We ran PBEsol on tetragonal Nb2W2Mo (space group I4/mmm, no. 139) and found that its N(E) within ~0.4 eV of EF is 0.509 states/eV per atom. We ran TPSS on orthorhombic Ba2FeNbO6 (space group Pmm2, no. 25) (remark: not the ground state) and found that its computed energy gap is 0.00 eV. We ran PBEsol on the (100) surface plane of orthorhombic SnGeO4 (space group Cmmm, no. 65) (d_slab = 6.5 Å) and found that its IP is 8.18 eV. We ran WC on nickel substituting for aluminum in cubic VMn2Al (space group Fm-3m, no. 225) (with 25% nickel) (remark: doubtful) and found that its N(E) within ~0.4 eV of EF is 0.931 states/eV per atom, its spin polarization near EF is -25.89 %, its net spin magnetization integrated over the cell is 12.79 μB and its maximum site-projected spin moment is 2.256 μB. When rhombohedral GaAl7 (space group R-3m, no. 166) is calculated with revPBE+D3(BJ), the N(E) within ~0.4 eV of EF is 0.376 states/eV per atom. When the (010) surface plane of orthorhombic Nb3CN2 (space group Immm, no. 71) (d_slab = 8.8 Å) is calculated with PBE, the N(E) within ~0.2 eV of EF is 0.468 states/eV per atom. We ran r2SCAN on a neutral tantalum antisite on the phosphorus site (site 3 of 7) in trigonal TaWMo5P7 (space group P3m1, no. 156) (calculated in a cell of 42 atoms) and found that its N(E) within ~0.4 eV of EF is 0.404 states/eV per atom. When monoclinic GaAl5As2P4 (space group Pm, no. 6) is calculated with LDA (remark: doubtful), the conduction-band effective mass is 0.33 m0.